formula, symmetry, system, functional, remark, result
tetragonal Al3Ru2, I4/mmm, "free-standing [110] nanowire (d = 0.77 nm), Al9Ru6 per period, 15 atoms in total", PBEsol on rescaled r²SCAN geometries, -, density of states at the Fermi level 0.473 states/(eV atom)
orthorhombic Si2Ti, Fddd, "freestanding 0.87-nm-thick (111)-oriented thin film, shortest axis a, longest axis c, slab of 14 atomic planes terminated by Si on both sides, cut 0.28 Å above the next Si plane, top face carrying an ordered H layer at 4.4 atoms nm⁻²", DFT (r2SCAN), -, N(EF) per atom of the conductor 0.379 states/(eV atom)
Cu, Fm-3m, "randomly placed As atoms on Cu sites, 12.0 per 100 lattice sites", r²SCAN on PBEsol geometries, -, density of states at the Fermi level 0.29 states/(eV atom)
hexagonal Ru, P63/mmc, "randomly distributed substitutional Ir on Ru sites, 25.0 for every 100 atomic sites of the perfect crystal", DFT-PBEsol, -, density of states at the Fermi level 0.70 states/(eV atom)
tetragonal Al2Cu, I4/mcm, "randomly distributed substitutional Zn on Al sites, 6.2 defects per 100 lattice sites, i.e. 9% of the Al sublattice", LDA on PBEsol geometries, -, density of states at the Fermi level 0.36 states/(eV atom)
cubic W, Im-3m, "randomly distributed substitutional Ge on W sites, 12.0 for every 100 atomic sites of the perfect crystal", r²SCAN on PBEsol geometries, -, density of states at the Fermi level 0.42 states/(eV atom)
cubic CoSi, P213, "freestanding 0.76-nm-thick (111)-oriented thin film, 12 atomic layers, inequivalent faces, top face Co-terminated and cut 0.71 Å above the next Si layer, with an ordered H overlayer of 3 atoms/nm² on the top face", DFT (r2SCAN), "magnetic here, unlike the bulk, perhaps spuriously; functionals differ widely on its moments", N(EF) per atom of the conductor 0.106 states/(eV atom)
Al, Fm-3m, "randomly placed Mo atoms on Al sites, 12.0 per 100 lattice sites", DFT-PBEsol, -, density of states at the Fermi level 0.44 states/(eV atom)
cubic AlRu, Pm-3m, "randomly distributed substitutional Sb on Al sites, 6.1 defects per 100 lattice sites, i.e. 12% of the Al sublattice", LDA on PBEsol geometries, -, density of states at the Fermi level 0.73 states/(eV atom)
Ta2N, P-3m1, "free-standing 0.46 nm diameter [0001] nanowire, 6 atoms per repeat, as Ta4N2", DFT (r2SCAN), "magnetic here, unlike the bulk, perhaps spuriously; another spin state competes", density of states at the Fermi level 0.414 states/(eV atom)
cubic Rh, Fm-3m, "randomly distributed substitutional Ir on Rh sites, 25.0 for every 100 atomic sites of the perfect crystal", r²SCAN on PBEsol geometries, -, density of states at the Fermi level 1.1 states/(eV atom)
cubic Ir, Fm-3m, "free-standing [110] nanowire (d = 2.15 nm), periodic cell containing 69 atoms", DFT (r2SCAN), -, density of states at the Fermi level 1.17 states/(eV atom)
orthorhombic Ru2Si, Pnma, "free-standing [001] nanowire (d = 0.58 nm), Ru10Si5 per period, 15 atoms in total", PBEsol on rescaled r²SCAN geometries, partly reconstructed from the ideal cut; functionals differ widely on its moments, density of states at the Fermi level 0.979 states/(eV atom)
hexagonal Os, P63/mmc, "freestanding 1.08-nm-thick (0001)-oriented thin film, 5-atomic-layer slab, ordered N adsorption on the top side at a coverage of 7.7 × 10¹⁴ atoms/cm²", PBEsol on rescaled r²SCAN geometries, -, N(EF) per atom of the conductor 0.797 states/(eV atom)
a-Ru35Nb65, -, prepared by the melt-quenching technique, DFT-PBEsol, not fully relaxed; a learned potential made the glass, N(EF) 0.96 states/(eV atom)
tetragonal AsNb, I41md, "freestanding 0.69-nm-thick (100)-oriented thin film, 4-atomic-layer slab, ordered O adsorption on the top side at a coverage of 2.4 × 10¹⁴ atoms/cm²", RPBE on rescaled r²SCAN geometries, a slightly lower magnetic state may exist, N(EF) per atom of the conductor 0.774 states/(eV atom)
cubic AlNb3, Pm-3n, "freestanding 1.76-nm-thick (100)-oriented thin film, 13 atomic layers thick, with two Al/Nb-terminated surfaces", RPBE on rescaled r²SCAN geometries, functionals differ widely on its moments, density of states at the Fermi level 1.31 states/(eV atom)
NiSi, Pnma, "randomly placed Nb atoms on Ni sites, 3.1 per 100 lattice sites, or 6% of the Ni sites", r²SCAN on PBEsol geometries, -, density of states at the Fermi level 0.31 states/(eV atom)
cubic AlNi, Pm-3m, "randomly distributed substitutional Zr on Al sites, 11.8 defects per 100 lattice sites, i.e. 24% of the Al sublattice", LDA on PBEsol geometries, -, density of states at the Fermi level 0.52 states/(eV atom)
cubic NTi, Fm-3m, "freestanding 1.06-nm-thick (100)-oriented thin film, 5-atomic-layer slab, ordered H adsorption on the top side at a coverage of 5.6 × 10¹⁴ atoms/cm²", RPBE on rescaled r²SCAN geometries, -, N(EF) per atom of the conductor 0.432 states/(eV atom)
cubic Mo, Im-3m, "randomly distributed substitutional Ni on Mo sites, 3.0 for every 100 atomic sites of the perfect crystal", r²SCAN on PBEsol geometries, -, density of states at the Fermi level 0.59 states/(eV atom)
cubic AlSc, Pm-3m, "free-standing [110] nanowire (d = 0.64 nm), Al4Sc4 per period, 8 atoms in total", PBEsol on rescaled r²SCAN geometries, -, density of states at the Fermi level 1.03 states/(eV atom)
Ta, Im-3m, "randomly placed Pd atoms on Ta sites, 12.0 per 100 lattice sites", LDA on PBEsol geometries, -, density of states at the Fermi level 0.94 states/(eV atom)
OsAl, Pm-3m, "free-standing 1.05 nm thick (100) film, 7 atomic layers, both faces Al-terminated", PBEsol + non-self-consistent spin-orbit coupling on rescaled r²SCAN geometries, -, density of states at the Fermi level 0.596 states/(eV atom)